Calculated properties

Q: What does HSE give for the (11-20) facet of LaIrNi<sub>2</sub> (R3m, #160) (4.2 Å film)?
A: The calculated band gap E<sub>g</sub> is 0.00 eV.